Computed values

When tetragonal AsIr4La2P3 (P-4m2) is calculated with DFT-PBEsol, the density of states within about 0.4 eV of the Fermi level is 0.466 states/eV per atom. When a neutral Se vacancy (next to 2 Al and 1 Sb) in AlSbSe4 (C2/m) (36-atom cell) is calculated with HSEsol, the density of states within about 0.4 eV of the Fermi level is 0.230 states/eV per atom. We ran r²SCAN+SOC on trigonal Bi2SY3 (P-3m1) and found that its density of states within about 0.4 eV of the Fermi level is 0.321 states/eV per atom. When a zinc-for-manganese substitution in G-phase Al12Mn (1-in-4 replacement) is calculated with DFT-HSE06, the density of states within about 0.4 eV of the Fermi level is 0.287 states/eV per atom. We ran r²SCAN+D3(BJ)-ATM on a neutral Te-on-Y antisite (next to 3 In, 2 Te and 10 Y) in Y10In3Te3 (P-62m) (32-atom cell) and found that its density of states within about 0.4 eV of the Fermi level is 0.761 states/eV per atom. When Br substituting for S (4-fold site) in V4AlS8 (F-43m) (1 in 16) is calculated with BLYP, the density of states within about 0.4 eV of the Fermi level is 0.443 states/eV per atom, the spin polarisation near the Fermi level is -17.01 %, the net spin moment of the cell is 8.845 μB and the largest spin moment on one atom is 1.411 μB. When a neutral nickel antisite on the selenium site (next to 4 Co) in tetragonal Co5NiSe8 (I-4m2) (28-atom supercell) is calculated with r²SCAN+rVV10 (remark: doubtful), the density of states within about 0.4 eV of the Fermi level is 0.572 states/eV per atom, the spin polarisation near the Fermi level is 5.90 % and the largest spin moment on one atom is 1.973 μB. We ran rMS-RPBEl on a selenium-for-sulfur substitution (next to 2 Nb and 1 Ta) in a sheet of HfNb2S8Ta (1-in-24 replacement) and found that its density of states within about 0.4 eV of the Fermi level is 0.366 states/eV per atom.